DFT results

[ωB97M-V/SMD//B3LYP-D4 with no outer waters] uncharged aqueous species [Si(C₂H₄NO₂)₂(OH)₂], octahedral, singlet, ligand bound by 2 amine N and 2 carboxyl O; ligand, in any protonation state: glycinate: lowest Si–O(carboxyl) Wiberg bond index = 0.46, highest Si–O(carboxyl) Wiberg bond order = 0.47, Si–N(amine) Wiberg bond index = 0.44, lowest Si–OH Wiberg bond index = 0.63, highest Wiberg bond index (WBI) between Si and a hydroxide ligand = 0.64
[ωB97M-V/SMD//B3LYP-D4 with no outer waters] uncharged aqueous species [Si(C₃H₂O₄)(C₃H₃O₄)(OH)(H₂O)₂], octahedral, singlet, ligand bound by 3 carboxyl O, protonated at carboxyl O; ligand, in any protonation state: malonate: lowest Si–O(carboxyl) Wiberg bond index = 0.50, highest Si–O(carboxyl) Wiberg bond order = 0.54, Wiberg index W_Si–OH = 0.67, minimum silicon–water Wiberg bond index = 0.39, highest WBI among the Si–H2O bonds = 0.43